DFT results

initially bare Si(100), with buckled dimers (p(2×2)), then modified (added HCl: 3.4 per nm²), recoil ejection of Cl from the surface, kick along the outward normal to the Cl atom, which has 1 Cl-Si bond to the surface and is outermost, 1.18 nm² cell at 0 K / r2SCAN molecular dynamics (remark: this method missed its lab check on differences between elements' cohesive energies) / minimum recoil energy for ejection 4.98 eV / recoil-threshold to frozen-atom-removal energy ratio 1.21